When BaMnSn2Se4 (space group Cmcm) is calculated with r²SCAN+rVV10 and PBEsol+U (remark: has imaginary modes), the high-frequency dielectric constant is 12.7, the n is 3.56, the Δn is 0.222, the electronic zero-frequency reflectivity R(0) is 0.316, the electronic polarisability is 43.0 Å³ per formula unit and the highest polar LO phonon frequency is 241 cm-1.
When Ag2BeGeO4 (space group I-4) is calculated with r2SCAN meta-GGA, the n (E ⊥ c) is 2.094 and the refractive index n_c (E ∥ c) is 2.058.
We ran r2SCAN meta-GGA on Sc3Rh5B2 (space group P4/mbm) and found that its (1/ρ)(dρ/dT) at room temperature is 0.40 % per K, its electrical resistivity at 77 K is 2.1 μΩ cm, its electrical resistivity ρ at room temperature of a 8 nm wire oriented along the most favourable of the three axes is 13 μΩ cm, its current-weighted electron mean free path at room temperature is 12 nm, its Drude lifetime τ_D at room temperature is 21 fs and its electronic heat conductivity λ_e at room temperature by the Wiedemann–Franz–Lorenz law is 44 W m-1 K-1.
When Ta2VO6 (space group P-31m) is calculated with r²SCAN+U and HSE06 (remark: has imaginary modes), the high-frequency dielectric constant is 4.72, the n is 2.17, the Δn is 0.272, the electronic zero-frequency reflectivity R(0) is 0.137, the electronic polarisability is 14.0 Å³ per formula unit and the highest polar LO phonon frequency is 718 cm-1.